According to r2SCAN, V$_4$SiC$_2$ [Cmcm, No. 63] has a bulk modulus of 242 GPa.